Calculations on Ca<sub>2</sub>Bi<sub>4</sub>Ti<sub>5</sub>O<sub>18</sub> (space group No. 41) with r2SCAN yield an average volume per atom of 12.4 Å^3/atom.
Calculations on K<sub>3</sub>Bi<sub>3</sub>SnS<sub>8</sub> (space group No. 166) with HSE06 yield a calculated VBM–CBM gap of 1.92 eV.